DFT results

DD-r2SCAN predicts that Ge on Si's site in Si2N2O (Cmc21) (net spin 0 μB at charge 0 and 1 μB at charge -1) (remark: one charge is never the lowest (negative U)) has an acceptor ionization energy (0/−) of 6.99 eV and a (0/−) charge transition level below the CBM of 1.05 eV.